Simulation summary

Calculations on tantalum on the hafnium site (TaHf) in hafnia (#29) (charge -1, spin 1, about C1 symmetry, nucleus: O with 2 Hf at 2.08 Å and 1 Ta at 2.12 Å, 2.12 Å from the atom with the most spin) with r2SCAN on HSE06 geometries (remark: the electron may be partly the host's own) yield a ¹⁷O nuclear quadrupole coupling e²Qq/h of 1.93 MHz and an integrated spin magnetization in the atom's Voronoi volume of 0.065 electrons.